First-principles data

DFT-r2SCAN run on CaB8O15H4 [P2_1] finished: EFG tensor eigenvalue Vzz for Ca = -1.81 ×10²¹ V/m², ηQ(Ca) = 0.81, magnitude of the Ca quadrupole coupling constant = 1.79 MHz, highest Ca NQR frequency = 0.357 MHz
DFT-r2SCAN run on ZnCuSr [C2/m] finished: EFG tensor eigenvalue Vzz for Sr = 3.55 ×10²¹ V/m², ηQ(Sr) = 0.10, magnitude of the Sr quadrupole coupling constant = 26.2 MHz, highest Sr NQR frequency = 4.36 MHz, EFG tensor eigenvalue Vzz for Cu = 3.87 ×10²¹ V/m², ηQ(Cu) = 0.95
DFT-r2SCAN run on Ra3SrBi2O9 [P-3m1] finished: EFG tensor eigenvalue Vzz for Sr = -2.89 ×10²¹ V/m², ηQ(Sr) = 0.00, magnitude of the Sr quadrupole coupling constant = 21.3 MHz, highest Sr NQR frequency = 3.55 MHz, EFG tensor eigenvalue Vzz for Bi = 14.9 ×10²¹ V/m², ηQ(Bi) = 0.00
DFT-r2SCAN run on lutetium molybdate [C2/c] finished: EFG tensor eigenvalue Vzz for Lu = -2.55 ×10²¹ V/m², ηQ(Lu) = 0.42, magnitude of the Lu quadrupole coupling constant = 215 MHz, highest Lu NQR frequency = 45.3 MHz
DFT-r2SCAN run on ZnLuKS3 [Cmcm] finished: EFG tensor eigenvalue Vzz for K = 0.46 ×10²¹ V/m², ηQ(K) = 0.63, magnitude of the K quadrupole coupling constant = 0.675 MHz, highest K NQR frequency = 0.359 MHz, EFG tensor eigenvalue Vzz for Lu = 11.8 ×10²¹ V/m², ηQ(Lu) = 0.30
DFT-r2SCAN run on Hf2FeLaN4 [Cmcm] finished: EFG tensor eigenvalue Vzz for Hf = 7.02 ×10²¹ V/m², ηQ(Hf) = 0.65, magnitude of the Hf quadrupole coupling constant = 572 MHz, highest Hf NQR frequency = 117 MHz
DFT-r2SCAN run on AgRu(SO4)2 [C2/m] finished: EFG tensor eigenvalue Vzz for S = -2.70 ×10²¹ V/m², ηQ(S) = 0.09, magnitude of the S quadrupole coupling constant = 4.53 MHz, highest S NQR frequency = 2.27 MHz
DFT-r2SCAN run on Mn2CuGeS4 [I-42m] finished: EFG tensor eigenvalue Vzz for S = 9.49 ×10²¹ V/m², ηQ(S) = 0.19, magnitude of the S quadrupole coupling constant = 15.9 MHz, highest S NQR frequency = 8.01 MHz
r²SCAN+U+rVV10 run on VTl2Cl5F [I4mm] finished: EFG tensor eigenvalue Vzz for Tl = 3.40 ×10²¹ V/m², ηQ(Tl) = 0.92, EFG tensor eigenvalue Vzz for V = 3.33 ×10²¹ V/m², ηQ(V) = 0.00, magnitude of the V quadrupole coupling constant = 4.19 MHz, highest V NQR frequency = 0.898 MHz
DFT-r2SCAN run on Zr2Ga2Al [P4/mbm] finished: EFG tensor eigenvalue Vzz for Zr = -6.20 ×10²¹ V/m², ηQ(Zr) = 0.83, magnitude of the Zr quadrupole coupling constant = 26.4 MHz, highest Zr NQR frequency = 7.17 MHz, EFG tensor eigenvalue Vzz for Ga = -5.04 ×10²¹ V/m², ηQ(Ga) = 0.42
DFT-r2SCAN run on ZnRhCaGe2 [I-4m2] finished: EFG tensor eigenvalue Vzz for Ca = -0.20 ×10²¹ V/m², ηQ(Ca) = 0.00, magnitude of the Ca quadrupole coupling constant = 0.198 MHz, highest Ca NQR frequency = 0.042 MHz, EFG tensor eigenvalue Vzz for Rh = -0.78 ×10²¹ V/m², ηQ(Rh) = 0.00
r²SCAN+rVV10 run on (N2H6)Br2·2H2O [P2_1/c] finished: EFG tensor eigenvalue Vzz for N = 8.44 ×10²¹ V/m², ηQ(N) = 0.09, magnitude of the N quadrupole coupling constant = 4.17 MHz, highest N NQR frequency = 3.22 MHz, EFG tensor eigenvalue Vzz for O = -12.0 ×10²¹ V/m², ηQ(O) = 0.86
r²SCAN+U run on VP2O7 [C2/c] finished: EFG tensor eigenvalue Vzz for V = 6.57 ×10²¹ V/m², ηQ(V) = 0.08, magnitude of the V quadrupole coupling constant = 8.26 MHz, highest V NQR frequency = 1.77 MHz, EFG tensor eigenvalue Vzz for P = -5.80 ×10²¹ V/m², ηQ(P) = 0.82
r²SCAN+rVV10 run on La4SeS3 [Pm-3m] finished: EFG tensor eigenvalue Vzz for Se = 0.00 ×10²¹ V/m², EFG tensor eigenvalue Vzz for S = 0.05 ×10²¹ V/m², ηQ(S) = 0.00, magnitude of the S quadrupole coupling constant = 0.082 MHz, highest S NQR frequency = 0.041 MHz
DFT-r2SCAN run on NiAs-type IrSb finished: EFG tensor eigenvalue Vzz for Sb = 5.23 ×10²¹ V/m², ηQ(Sb) = 0.00, magnitude of the Sb quadrupole coupling constant = 68.7 MHz, highest Sb NQR frequency = 20.6 MHz
DFT-r2SCAN run on GaZnMg5 [P4/mmm] finished: EFG tensor eigenvalue Vzz for Zn = 2.30 ×10²¹ V/m², ηQ(Zn) = 0.00, magnitude of the Zn quadrupole coupling constant = 6.79 MHz, highest Zn NQR frequency = 2.04 MHz, EFG tensor eigenvalue Vzz for Ga = 3.43 ×10²¹ V/m², ηQ(Ga) = 0.00